First-principles data

## ZnNa₂Po₂ (space group Ibam)
r2SCAN+rVV10 results
energy above hull: 0.0 meV/atom
cohesive energy: 2.45 eV/atom
density: 5.82 g/cm³
formation energy with spin-orbit coupling: -0.605 eV/atom

## SnInCo₃S₂ (space group R3̄m)
r2SCAN shifted to the HSE06 gap results
calculated onset above band gap: 0.12 eV
onset of direct absorption at 10 per μm: 0.96 eV
direct absorption at 589 nm: 48 per μm
efficiency of an ideal solar cell 0.5 μm thick by direct absorption: 21.2 %

## MnMgO₃ (space group Pnma)
r2SCAN+U results
hole mass (along b): 0.88 m_e
hole mass (along c): 4.3 m_e
hole mass (along a): 6.3 m_e

## SnAg₈Te₆ (space group Pmn2₁)
r2SCAN+rVV10 results
distance to the next valence band: 0.03 eV

## NbCeO₄I (space group C2/m)
r²SCAN results
field gradient Vzz (Nb): 11.7 ×10²¹ V/m²
field gradient's asymmetry (Nb): 1
quadrupole coupling size (Nb): 90.3 MHz
highest NQR line (Nb): 13.8 MHz
field gradient Vzz (I): 55.5 ×10²¹ V/m²
field gradient's asymmetry (I): 0.44

## C22H24N2O6 (space group P-1)
r2SCAN+rVV10 results
electron density of states mass: 5.3 m_e
effective density of conduction states at 300 K: 3.1e+20 per cm³
distance to the next conduction band: 1.55 eV
hole mass: 2.3 m_e
hole density of states mass: 2.4 m_e
effective density of valence states at 300 K: 9.6e+19 per cm³

## Pb₂SrRb₂S₄ (space group C2/m)
r2SCAN + SOC results
valence spin splitting: 0.00 meV
valence spin splitting coefficient α: 0.00 eV Å
conduction spin splitting: 0.00 meV
conduction spin splitting coefficient α: 0.00 eV Å

## InCaLiN₂ (space group P2₁/c)
r²SCAN results
mean Bader charge (Li): 0.86 e
mean Bader charge (Ca): 1.47 e
mean Bader charge (In): 1.28 e
mean Bader charge (N): -1.80 e